r2SCAN+U run on monoclinic Na2FeO3 (C2, No. 5) finished: theoretical minimum direct energy gap = 0.97 eV
DFT-r2SCAN run on tetragonal NaRhF6 (I-4m2, No. 119) finished: magnetic moment per atom = 0.00 μ_B/atom